DFT results

CaGd4O7 (P-1) / DFT (r2SCAN) / elastic shear modulus: 51 GPa / Young's modulus E: 136 GPa